DFT results

Na3TeF (Pm-3m) (-1.6% biaxial strain in the (001) plane) was studied in WC, where its average volume per atom equals 20.2 A^3/atom.

Within GGA-PBEsol, CsK2AsO4 (I-42m) (at 5 GPa) is found to have an average volume per atom of 17.8 A^3/atom.

NbRh2Al3 (P4/mmm) was studied in GGA-PBEsol, where its average volume per atom equals 14.2 A^3/atom.

Within vdW-DF3-opt1, alpha-N (Pa-3) (at 3 GPa) is found to have an average volume per atom of 14.9 A^3/atom.

Within HSE, BaSrZnCd3Al2Si2 (P1) is found to have an average volume per atom of 23.3 A^3/atom.

Pt2SiGe (Pmc2_1) was studied in GGA-PBEsol, where its average volume per atom equals 15.6 A^3/atom.

Sr2MoWO8 (I-4) was studied in r²SCAN, where its average volume per atom equals 14.7 A^3/atom.

Sc2TeSe (P-6m2) (+4.5% uniaxial strain along [0001]) was studied in GGA-PBEsol, where its average volume per atom equals 22.2 A^3/atom.